At the LAK with a full core hole on r2SCAN geometries level, an O atom (neighbours Zn at 1.93 Å (which has 4 O), Ga at 2.00 Å (5 O), Zn at 2.01 Å (4 O), Zn at 2.04 Å (5 O)) in amorphous GaZnO_x (Ga/Zn = 1/2) (defect-free, quenched sample 5, 1 eV broadening, energy scale calibrated to ZnO's measured peak) (remark: such values missed their lab check; a learned potential made the glass) shows a X-ray absorption onset E_onset at the O K edge (0.25 Mb criterion) of 531.82 eV, an O K-edge XAS centroid (528–548 eV) of 538.82 eV, an energy position of peak 1 of 4 in the O K-edge X-ray absorption near-edge structure of 534.9 eV, an O K-edge absorption peak energy (2nd of 4 peaks) of 538.3 eV, an O K-edge absorption peak energy (3rd of 4 peaks) of 541.4 eV and an O K-edge XAS peak position (4th of 4 peaks) of 547.1 eV.
According to LAK with a full core hole on r2SCAN geometries, an O atom (neighbours Ga at 1.88 Å (which has 5 O), Ga at 1.91 Å (5 O), In at 2.14 Å (4 O)) in amorphous In-Ga oxide (In:Ga = 1:5) (defect-free, quenched sample 7, 1 eV broadening, energy scale calibrated to ZnO's measured peak) (remark: such values missed their lab check; a learned potential made the glass) has a X-ray absorption onset E_onset at the O K edge (0.25 Mb criterion) of 532.39 eV, an O K-edge XAS centroid (528–548 eV) of 538.65 eV, an energy position of peak 1 of 3 in the O K-edge X-ray absorption near-edge structure of 535.2 eV, an O K-edge absorption peak energy (2nd of 3 peaks) of 541.2 eV and an O K-edge absorption peak energy (3rd of 3 peaks) of 545.6 eV.
At the LAK with a full core hole on r2SCAN geometries level, an O atom (neighbours Ga at 1.84 Å (which has 4 O), In at 2.13 Å (5 O), In at 2.15 Å (5 O); 2.36 Å from the defect) at an O vacancy (charge 0; the missing O was bonded to 1 In, 1 Ga and 2 Zn; nearest metals Zn at 1.6 Å, Zn at 1.6 Å, In at 2.0 Å, Ga at 2.3 Å and Zn at 3.3 Å) in amorphous oxide with a metal composition of In:Ga:Zn = 2:1:3 (1 eV broadening, energy scale calibrated to ZnO's measured peak) (remark: such values missed their lab check; a learned potential made the glass) shows a X-ray absorption onset E_onset at the O K edge (0.25 Mb criterion) of 531.80 eV, an O K-edge XAS centroid (528–548 eV) of 538.38 eV and an O K-edge XAS peak position (only peak) of 534.6 eV.
At the r2SCAN with half a core hole level, an O atom (of a hydroxyl; neighbours In at 2.13 Å (which has 5 O), Zn at 2.16 Å (4 O), In at 2.22 Å (5 O); H at 0.976 Å; 0.98 Å from the defect) at interstitial H (charge +1; as a hydroxyl; nearest metals In at 2.6 Å, In at 2.7 Å, Zn at 2.9 Å, In at 3.2 Å and In at 3.3 Å) in amorphous oxide with a metal composition of In:Ga:Zn = 4:2:3 (1 eV broadening, energy scale calibrated to ZnO's measured peak) (remark: such values missed their lab check; a learned potential made the glass) shows a X-ray absorption onset E_onset at the O K edge (0.25 Mb criterion) of 533.27 eV, an O K-edge XAS centroid (528–548 eV) of 540.12 eV, an energy position of peak 1 of 3 in the O K-edge X-ray absorption near-edge structure of 534.9 eV, an O K-edge absorption peak energy (2nd of 3 peaks) of 539.4 eV and an O K-edge absorption peak energy (3rd of 3 peaks) of 544.0 eV.
At the r2SCAN with half a core hole level, an O atom (of a hydroxyl; neighbours Zn at 1.96 Å (which has 4 O), In at 2.18 Å (6 O); H at 0.979 Å; 0.98 Å from the defect) at interstitial H (charge +1; as a hydroxyl; nearest metals Zn at 2.4 Å, Zn at 2.5 Å, In at 2.6 Å, Zn at 2.6 Å and Zn at 3.0 Å) in amorphous InZnO_x (In/Zn = 2/1) (1 eV broadening, energy scale calibrated to ZnO's measured peak) (remark: such values missed their lab check; a learned potential made the glass) shows a X-ray absorption onset E_onset at the O K edge (0.25 Mb criterion) of 533.42 eV, an O K-edge XAS centroid (528–548 eV) of 539.75 eV, an energy position of peak 1 of 3 in the O K-edge X-ray absorption near-edge structure of 535.6 eV, an O K-edge absorption peak energy (2nd of 3 peaks) of 538.9 eV and an O K-edge absorption peak energy (3rd of 3 peaks) of 540.5 eV.
According to LAK with a full core hole on r2SCAN geometries, an O atom (neighbours Zn at 2.11 Å (which has 5 O), In at 2.11 Å (5 O), Zn at 2.12 Å (5 O), In at 2.21 Å (6 O)) in amorphous oxide with a metal composition of In:Ga:Zn = 5:1:3 (defect-free, quenched sample 5, 1 eV broadening, energy scale calibrated to ZnO's measured peak) (remark: such values missed their lab check; a learned potential made the glass) has a X-ray absorption onset E_onset at the O K edge (0.25 Mb criterion) of 531.15 eV, an O K-edge XAS centroid (528–548 eV) of 538.21 eV, an energy position of peak 1 of 3 in the O K-edge X-ray absorption near-edge structure of 534.1 eV, an O K-edge absorption peak energy (2nd of 3 peaks) of 537.7 eV and an O K-edge absorption peak energy (3rd of 3 peaks) of 546.8 eV.
According to r2SCAN with a full core hole, an O atom (of a hydroxyl; neighbours In at 2.13 Å (which has 6 O), In at 2.29 Å (6 O), In at 2.31 Å (5 O); H at 0.989 Å; 0.99 Å from the defect) at interstitial H (charge +1; as a hydroxyl; nearest metals In at 2.3 Å, In at 2.6 Å, In at 2.7 Å, In at 2.7 Å and Ga at 3.0 Å) in amorphous InGaO_x (In/Ga = 2/1) (1 eV broadening, energy scale calibrated to ZnO's measured peak) (remark: such values missed their lab check; a learned potential made the glass) has a X-ray absorption onset E_onset at the O K edge (0.25 Mb criterion) of 533.26 eV, an O K-edge XAS centroid (528–548 eV) of 539.66 eV, an energy position of peak 1 of 3 in the O K-edge X-ray absorption near-edge structure of 536.7 eV, an O K-edge absorption peak energy (2nd of 3 peaks) of 539.7 eV and an O K-edge absorption peak energy (3rd of 3 peaks) of 546.1 eV.
According to r2SCAN with half a core hole, an O atom (neighbours Zn at 1.95 Å (which has 5 O), Ga at 1.98 Å (5 O), Ga at 1.99 Å (5 O), Ga at 2.02 Å (5 O)) in amorphous In-Ga-Zn oxide (In:Ga:Zn = 1:4:1) (defect-free, quenched sample 6, 1 eV broadening, energy scale calibrated to ZnO's measured peak) (remark: such values missed their lab check; a learned potential made the glass) has a X-ray absorption onset E_onset at the O K edge (0.25 Mb criterion) of 533.07 eV, an O K-edge XAS centroid (528–548 eV) of 539.49 eV, an energy position of peak 1 of 3 in the O K-edge X-ray absorption near-edge structure of 535.5 eV, an O K-edge absorption peak energy (2nd of 3 peaks) of 538.6 eV and an O K-edge absorption peak energy (3rd of 3 peaks) of 543.5 eV.
According to r2SCAN with a full core hole, an O atom (neighbours Ga at 1.80 Å (which has 4 O), Ga at 1.86 Å (4 O), Zn at 1.99 Å (4 O)) in amorphous Ga-Zn oxide (Ga:Zn = 5:1) (defect-free, quenched sample 3, 1 eV broadening, energy scale calibrated to ZnO's measured peak) (remark: such values missed their lab check; a learned potential made the glass) has a X-ray absorption onset E_onset at the O K edge (0.25 Mb criterion) of 532.51 eV, an O K-edge XAS centroid (528–548 eV) of 538.75 eV, an energy position of peak 1 of 2 in the O K-edge X-ray absorption near-edge structure of 534.3 eV and an O K-edge absorption peak energy (2nd of 2 peaks) of 535.6 eV.
At the r2SCAN with half a core hole level, an O atom (neighbours Ga at 1.80 Å (which has 4 O), Ga at 1.84 Å (4 O), Zn at 2.03 Å (4 O)) in amorphous InGaZnO₄ with a low mass density of 4.75 g cm⁻³ (defect-free, quenched sample 6, 1 eV broadening, energy scale calibrated to ZnO's measured peak) (remark: such values missed their lab check; a learned potential made the glass) shows a X-ray absorption onset E_onset at the O K edge (0.25 Mb criterion) of 532.43 eV, an O K-edge XAS centroid (528–548 eV) of 539.22 eV, an energy position of peak 1 of 2 in the O K-edge X-ray absorption near-edge structure of 536.8 eV and an O K-edge absorption peak energy (2nd of 2 peaks) of 538.6 eV.
At the r2SCAN with half a core hole level, an O atom (neighbours Ga at 1.83 Å (which has 4 O), Ga at 1.89 Å (5 O), Ga at 2.14 Å (5 O); 1.59 Å from the defect) at an O vacancy (charge +2; the missing O was bonded to 3 Ga; nearest metals Ga at 1.4 Å, Ga at 2.0 Å, Ga at 2.3 Å, Ga at 2.7 Å and Ga at 3.3 Å) in glassy Ga₂O₃ (1 eV broadening, energy scale calibrated to ZnO's measured peak) (remark: such values missed their lab check; a learned potential made the glass) shows a X-ray absorption onset E_onset at the O K edge (0.25 Mb criterion) of 532.14 eV, an O K-edge XAS centroid (528–548 eV) of 539.34 eV, an energy position of peak 1 of 2 in the O K-edge X-ray absorption near-edge structure of 533.7 eV and an O K-edge absorption peak energy (2nd of 2 peaks) of 539.1 eV.
According to LAK with a full core hole on r2SCAN geometries, an O atom (neighbours Zn at 2.05 Å (which has 4 O), In at 2.07 Å (5 O), In at 2.22 Å (6 O), In at 2.40 Å (6 O)) in amorphous oxide with a metal composition of In:Ga:Zn = 10:1:1 (defect-free, quenched sample 6, 1 eV broadening, energy scale calibrated to ZnO's measured peak) (remark: such values missed their lab check; a learned potential made the glass) has a X-ray absorption onset E_onset at the O K edge (0.25 Mb criterion) of 531.43 eV, an O K-edge XAS centroid (528–548 eV) of 538.36 eV, an energy position of peak 1 of 2 in the O K-edge X-ray absorption near-edge structure of 533.8 eV and an O K-edge absorption peak energy (2nd of 2 peaks) of 537.8 eV.
According to LAK with a full core hole on r2SCAN geometries, an O atom (neighbours Ga at 1.84 Å (which has 4 O), Zn at 1.91 Å (4 O), Zn at 1.93 Å (4 O)) in amorphous oxide with a metal composition of In:Ga:Zn = 1:1:2 (defect-free, quenched sample 5, 1 eV broadening, energy scale calibrated to ZnO's measured peak) (remark: such values missed their lab check; a learned potential made the glass) has a X-ray absorption onset E_onset at the O K edge (0.25 Mb criterion) of 532.05 eV, an O K-edge XAS centroid (528–548 eV) of 538.53 eV and an O K-edge XAS peak position (only peak) of 536.4 eV.
At the r2SCAN with a full core hole level, the O atom (of those within 4 Å) whose 1s level changes most at an O vacancy (charge 0) in glassy In₂O₃ (remark: such values missed their lab check; a learned potential made the glass; most sites may ionize in a larger cell; some sites aren't minima in HSE06; some sites include a lasting rearrangement of the glass) shows an O K-edge onset (σ = 0.25 Mb, 1 eV broadening, calibrated to expt. ZnO peak, avg. of 21 sites) of 531.09 eV, a minimum O K-edge absorption onset over 21 sites (cross-section threshold 0.25 Mb, 1 eV broadening, calibrated to the measured ZnO peak) of 530.33 eV, a photon energy at which the O K-edge absorption cross-section rises to 0.25 Mb (highest of 21 sites, 1 eV broadening, calibrated on the experimental ZnO peak) of 531.53 eV, a site-to-site variation in the oxygen K-edge onset (1σ, 21 sites) of 0.31 eV, a 8-site average of the K-shell photoabsorption threshold Eth of O in 3-fold In coordination (0.25 Mb crossing, 1 eV smearing, calibrated to the experimental ZnO peak position) of 530.95 eV and a 13-site average of the K-shell photoabsorption threshold Eth of O in 4-fold In coordination (0.25 Mb crossing, 1 eV smearing, calibrated to the experimental ZnO peak position) of 531.18 eV.
According to r2SCAN with half a core hole, an O atom (neighbours Ga at 1.83 Å (which has 4 O), Zn at 1.91 Å (4 O), Zn at 1.94 Å (4 O)) in amorphous GaZnO_x (Ga/Zn = 1/5) (defect-free, quenched sample 5, 1 eV broadening, energy scale calibrated to ZnO's measured peak) (remark: such values missed their lab check; a learned potential made the glass) has a X-ray absorption onset E_onset at the O K edge (0.25 Mb criterion) of 531.75 eV, an O K-edge XAS centroid (528–548 eV) of 539.09 eV, an energy position of peak 1 of 3 in the O K-edge X-ray absorption near-edge structure of 533.8 eV, an O K-edge absorption peak energy (2nd of 3 peaks) of 537.8 eV and an O K-edge absorption peak energy (3rd of 3 peaks) of 542.8 eV.
At the r2SCAN with half a core hole level, an O atom (neighbours Zn at 1.90 Å (which has 4 O), Zn at 1.95 Å (4 O), Zn at 2.01 Å (4 O), In at 2.16 Å (5 O)) in amorphous InZnO_x (In/Zn = 1/3) (defect-free, quenched sample 7, 1 eV broadening, energy scale calibrated to ZnO's measured peak) (remark: such values missed their lab check; a learned potential made the glass) shows a X-ray absorption onset E_onset at the O K edge (0.25 Mb criterion) of 531.99 eV, an O K-edge XAS centroid (528–548 eV) of 538.82 eV, an energy position of peak 1 of 2 in the O K-edge X-ray absorption near-edge structure of 537.3 eV and an O K-edge absorption peak energy (2nd of 2 peaks) of 543.5 eV.
According to r2SCAN with a full core hole, an O atom (neighbours Zn at 1.90 Å (which has 4 O), In at 2.04 Å (6 O), In at 2.08 Å (5 O)) in amorphous oxide with a metal composition of In:Ga:Zn = 2:1:2 (defect-free, quenched sample 5, 1 eV broadening, energy scale calibrated to ZnO's measured peak) (remark: such values missed their lab check; a learned potential made the glass) has a X-ray absorption onset E_onset at the O K edge (0.25 Mb criterion) of 531.58 eV, an O K-edge XAS centroid (528–548 eV) of 538.32 eV, an energy position of peak 1 of 3 in the O K-edge X-ray absorption near-edge structure of 533.8 eV, an O K-edge absorption peak energy (2nd of 3 peaks) of 537.4 eV and an O K-edge absorption peak energy (3rd of 3 peaks) of 540.2 eV.
According to LAK with a full core hole on r2SCAN geometries, an O atom (neighbours Ga at 1.92 Å (which has 4 O), Ga at 1.93 Å (4 O), Zn at 2.22 Å (4 O), Zn at 2.25 Å (4 O); 1.72 Å from the defect) at an O vacancy (charge +2; the missing O was bonded to 2 Ga and 1 Zn; nearest metals Ga at 2.0 Å, Zn at 2.1 Å, Zn at 2.7 Å, Ga at 3.2 Å and Ga at 3.2 Å) in amorphous oxide with a metal composition of In:Ga:Zn = 2:3:1 (1 eV broadening, energy scale calibrated to ZnO's measured peak) (remark: such values missed their lab check; a learned potential made the glass; includes a lasting rearrangement of the glass) has a X-ray absorption onset E_onset at the O K edge (0.25 Mb criterion) of 532.43 eV, an O K-edge XAS centroid (528–548 eV) of 538.12 eV, an energy position of peak 1 of 2 in the O K-edge X-ray absorption near-edge structure of 533.7 eV and an O K-edge absorption peak energy (2nd of 2 peaks) of 536.6 eV.
According to r2SCAN with a full core hole, an O atom (neighbours Ga at 1.87 Å (which has 4 O), Zn at 2.13 Å (5 O), Ga at 2.19 Å (5 O), In at 2.26 Å (6 O); 2.6 Å from the defect) at an O vacancy (charge +2; the missing O was bonded to 1 In and 2 Ga; nearest metals In at 2.2 Å, Ga at 2.4 Å, Ga at 2.8 Å, Ga at 2.9 Å and Zn at 3.0 Å) in amorphous oxide with a metal composition of In:Ga:Zn = 1:3:2 (1 eV broadening, energy scale calibrated to ZnO's measured peak) (remark: such values missed their lab check; a learned potential made the glass) has a X-ray absorption onset E_onset at the O K edge (0.25 Mb criterion) of 531.89 eV, an O K-edge XAS centroid (528–548 eV) of 538.75 eV, an energy position of peak 1 of 5 in the O K-edge X-ray absorption near-edge structure of 533.3 eV, an O K-edge absorption peak energy (2nd of 5 peaks) of 537.3 eV, an O K-edge absorption peak energy (3rd of 5 peaks) of 540.7 eV and an O K-edge XAS peak position (4th of 5 peaks) of 543.0 eV.
At the LAK with a full core hole on r2SCAN geometries level, an O atom (neighbours Zn at 1.99 Å (which has 3 O), Zn at 2.01 Å (4 O), In at 2.14 Å (5 O), In at 2.19 Å (6 O); 3.48 Å from the defect) at an O vacancy (charge +2; the missing O was bonded to 2 In and 1 Zn; nearest metals In at 2.1 Å, Zn at 2.2 Å, In at 2.3 Å, Zn at 2.6 Å and Zn at 3.2 Å) in amorphous In-Zn oxide (In:Zn = 1:2) (1 eV broadening, energy scale calibrated to ZnO's measured peak) (remark: such values missed their lab check; a learned potential made the glass) shows a X-ray absorption onset E_onset at the O K edge (0.25 Mb criterion) of 531.31 eV, an O K-edge XAS centroid (528–548 eV) of 538.44 eV, an energy position of peak 1 of 5 in the O K-edge X-ray absorption near-edge structure of 532.6 eV, an O K-edge absorption peak energy (2nd of 5 peaks) of 533.9 eV, an O K-edge absorption peak energy (3rd of 5 peaks) of 536.9 eV and an O K-edge XAS peak position (4th of 5 peaks) of 540.4 eV.
According to LAK with a full core hole on r2SCAN geometries, an O atom (neighbours Zn at 1.92 Å (which has 4 O), Zn at 2.04 Å (4 O), Ga at 2.08 Å (4 O), In at 2.12 Å (5 O); 2.49 Å from the defect) at an O vacancy (charge 0; the missing O was bonded to 2 Ga and 2 Zn; nearest metals Ga at 1.5 Å, Ga at 1.6 Å, Zn at 2.5 Å, Zn at 2.8 Å and Zn at 3.3 Å) in amorphous oxide with a metal composition of In:Ga:Zn = 1:1:4 (1 eV broadening, energy scale calibrated to ZnO's measured peak) (remark: such values missed their lab check; a learned potential made the glass; includes a lasting rearrangement of the glass) has a X-ray absorption onset E_onset at the O K edge (0.25 Mb criterion) of 531.38 eV, an O K-edge XAS centroid (528–548 eV) of 538.57 eV, an energy position of peak 1 of 2 in the O K-edge X-ray absorption near-edge structure of 533.9 eV and an O K-edge absorption peak energy (2nd of 2 peaks) of 538.8 eV.
At the r2SCAN with a full core hole level, an O atom (of a hydroxyl; neighbours In at 2.07 Å (which has 5 O), In at 2.14 Å (6 O); H at 0.976 Å; 0.98 Å from the defect) at interstitial H (charge +1; as a hydroxyl; nearest metals In at 2.6 Å, Ga at 2.6 Å, In at 2.8 Å, In at 3.1 Å and In at 3.1 Å) in amorphous oxide with a metal composition of In:Ga:Zn = 3:2:1 (1 eV broadening, energy scale calibrated to ZnO's measured peak) (remark: such values missed their lab check; a learned potential made the glass; includes a lasting rearrangement of the glass) shows a X-ray absorption onset E_onset at the O K edge (0.25 Mb criterion) of 533.03 eV, an O K-edge XAS centroid (528–548 eV) of 539.33 eV, an energy position of peak 1 of 2 in the O K-edge X-ray absorption near-edge structure of 538.5 eV and an O K-edge absorption peak energy (2nd of 2 peaks) of 546.4 eV.
According to LAK with a full core hole on r2SCAN geometries, an O atom (neighbours Ga at 1.79 Å (which has 4 O), Ga at 1.89 Å (5 O), Ga at 2.00 Å (6 O)) in amorphous In-Ga oxide (In:Ga = 1:2) (defect-free, quenched sample 2, 1 eV broadening, energy scale calibrated to ZnO's measured peak) (remark: such values missed their lab check; a learned potential made the glass) has a X-ray absorption onset E_onset at the O K edge (0.25 Mb criterion) of 532.63 eV, an O K-edge XAS centroid (528–548 eV) of 538.79 eV, an energy position of peak 1 of 3 in the O K-edge X-ray absorption near-edge structure of 534.8 eV, an O K-edge absorption peak energy (2nd of 3 peaks) of 538.2 eV and an O K-edge absorption peak energy (3rd of 3 peaks) of 541.1 eV.
At the r2SCAN with half a core hole level, an O atom (neighbours Ga at 1.84 Å (which has 4 O), Zn at 1.95 Å (4 O), Ga at 1.96 Å (5 O); 2.96 Å from the defect) at an O vacancy (charge 0; the missing O was bonded to 1 In, 1 Ga and 2 Zn; nearest metals In at 1.4 Å, Zn at 1.8 Å, Zn at 2.6 Å, Ga at 3.0 Å and Ga at 3.6 Å) in amorphous In-Ga-Zn oxide (In:Ga:Zn = 3:1:2) (1 eV broadening, energy scale calibrated to ZnO's measured peak) (remark: such values missed their lab check; a learned potential made the glass) shows a X-ray absorption onset E_onset at the O K edge (0.25 Mb criterion) of 532.37 eV, an O K-edge XAS centroid (528–548 eV) of 538.89 eV and an O K-edge XAS peak position (only peak) of 534.9 eV.
According to r2SCAN with half a core hole, an O atom (of a hydroxyl; neighbours In at 2.24 Å (which has 6 O), In at 2.40 Å (6 O), In at 2.47 Å (6 O); H at 0.977 Å; 0.98 Å from the defect) at interstitial H (charge +1; as a hydroxyl; nearest metals In at 2.4 Å, In at 2.6 Å, In at 2.6 Å, In at 2.8 Å and In at 2.9 Å) in amorphous In-Ga oxide (In:Ga = 3:1) (1 eV broadening, energy scale calibrated to ZnO's measured peak) (remark: such values missed their lab check; a learned potential made the glass) has a X-ray absorption onset E_onset at the O K edge (0.25 Mb criterion) of 532.76 eV, an O K-edge XAS centroid (528–548 eV) of 539.52 eV, an energy position of peak 1 of 3 in the O K-edge X-ray absorption near-edge structure of 534.0 eV, an O K-edge absorption peak energy (2nd of 3 peaks) of 538.3 eV and an O K-edge absorption peak energy (3rd of 3 peaks) of 540.1 eV.
According to LAK with a full core hole on r2SCAN geometries, an O atom (neighbours Zn at 1.92 Å (which has 4 O), In at 2.12 Å (6 O), Zn at 2.16 Å (5 O), In at 2.16 Å (5 O)) in amorphous oxide with a metal composition of In:Ga:Zn = 5:1:6 (defect-free, quenched sample 7, 1 eV broadening, energy scale calibrated to ZnO's measured peak) (remark: such values missed their lab check; a learned potential made the glass) has a X-ray absorption onset E_onset at the O K edge (0.25 Mb criterion) of 531.57 eV, an O K-edge XAS centroid (528–548 eV) of 538.76 eV, an energy position of peak 1 of 3 in the O K-edge X-ray absorption near-edge structure of 533.2 eV, an O K-edge absorption peak energy (2nd of 3 peaks) of 538.9 eV and an O K-edge absorption peak energy (3rd of 3 peaks) of 544.6 eV.
At the r2SCAN with half a core hole level, an O atom (neighbours Ga at 1.88 Å (which has 4 O), Zn at 2.01 Å (4 O), Zn at 2.03 Å (4 O), Zn at 2.03 Å (4 O)) in amorphous GaZnO_x (Ga/Zn = 2/1) (defect-free, quenched sample 4, 1 eV broadening, energy scale calibrated to ZnO's measured peak) (remark: such values missed their lab check; a learned potential made the glass) shows a X-ray absorption onset E_onset at the O K edge (0.25 Mb criterion) of 533.01 eV, an O K-edge XAS centroid (528–548 eV) of 538.75 eV, an energy position of peak 1 of 3 in the O K-edge X-ray absorption near-edge structure of 535.7 eV, an O K-edge absorption peak energy (2nd of 3 peaks) of 538.5 eV and an O K-edge absorption peak energy (3rd of 3 peaks) of 543.9 eV.
According to r2SCAN with half a core hole, an O atom (neighbours In at 2.04 Å (which has 5 O), In at 2.12 Å (5 O), In at 2.27 Å (6 O), Zn at 2.35 Å (5 O); 2.58 Å from the defect) at an O vacancy (charge +2; the missing O was bonded to 3 In and 1 Zn; nearest metals Zn at 2.1 Å, In at 2.4 Å, In at 2.5 Å, In at 2.6 Å and In at 3.1 Å) in amorphous InZnO_x (In/Zn = 5/1) (1 eV broadening, energy scale calibrated to ZnO's measured peak) (remark: such values missed their lab check; a learned potential made the glass) has a X-ray absorption onset E_onset at the O K edge (0.25 Mb criterion) of 530.90 eV, an O K-edge XAS centroid (528–548 eV) of 538.14 eV, an energy position of peak 1 of 3 in the O K-edge X-ray absorption near-edge structure of 533.5 eV, an O K-edge absorption peak energy (2nd of 3 peaks) of 537.4 eV and an O K-edge absorption peak energy (3rd of 3 peaks) of 541.2 eV.
According to LAK with a full core hole on r2SCAN geometries, a random O atom in amorphous oxide with a metal composition of In:Ga:Zn = 3:1:1 (defect-free) (remark: such values missed their lab check; a learned potential made the glass) has an O K-edge onset (σ = 0.25 Mb, 1 eV broadening, calibrated to expt. ZnO peak, avg. of 64 sites) of 531.79 eV, a minimum O K-edge absorption onset over 64 sites (cross-section threshold 0.25 Mb, 1 eV broadening, calibrated to the measured ZnO peak) of 530.61 eV, a photon energy at which the O K-edge absorption cross-section rises to 0.25 Mb (highest of 64 sites, 1 eV broadening, calibrated on the experimental ZnO peak) of 532.82 eV, a site-to-site variation in the oxygen K-edge onset (1σ, 64 sites) of 0.42 eV, a mean O K-edge absorption threshold energy over the 15 sites coordinated to 2 In and 1 Ga (defined at 0.25 Mb, 1 eV broadening, energy axis calibrated on the measured ZnO peak) of 531.89 eV and a photon energy at which the O K-edge absorption cross-section rises to 0.25 Mb (mean of the 7 sites where the absorber is bonded to 2 In, 1 Ga and 1 Zn, 1 eV broadening, calibrated on the experimental ZnO peak) of 532.06 eV.
At the r2SCAN with half a core hole level, an O atom (neighbours Ga at 1.81 Å (which has 4 O), Zn at 1.92 Å (5 O), Zn at 1.94 Å (4 O)) in amorphous In-Ga-Zn oxide (In:Ga:Zn = 1:3:6) (defect-free, quenched sample 6, 1 eV broadening, energy scale calibrated to ZnO's measured peak) (remark: such values missed their lab check; a learned potential made the glass) shows a X-ray absorption onset E_onset at the O K edge (0.25 Mb criterion) of 532.29 eV, an O K-edge XAS centroid (528–548 eV) of 539.07 eV, an energy position of peak 1 of 2 in the O K-edge X-ray absorption near-edge structure of 537.0 eV and an O K-edge absorption peak energy (2nd of 2 peaks) of 542.1 eV.
According to r2SCAN with a full core hole, an O atom (neighbours In at 2.15 Å (which has 5 O), In at 2.23 Å (5 O), In at 2.27 Å (6 O), In at 2.27 Å (6 O)) in amorphous oxide with a metal composition of In:Ga:Zn = 2:1:1 (defect-free, quenched sample 7, 1 eV broadening, energy scale calibrated to ZnO's measured peak) (remark: such values missed their lab check; a learned potential made the glass) has a X-ray absorption onset E_onset at the O K edge (0.25 Mb criterion) of 531.28 eV, an O K-edge XAS centroid (528–548 eV) of 538.19 eV, an energy position of peak 1 of 3 in the O K-edge X-ray absorption near-edge structure of 532.8 eV, an O K-edge absorption peak energy (2nd of 3 peaks) of 536.3 eV and an O K-edge absorption peak energy (3rd of 3 peaks) of 538.7 eV.